tetragonal Ti2Rh4Ni2B in I4/mmm, vanadium substitutional on Ti, site fraction 1/8
functional: HSE06
substitution energy: 1.70 eV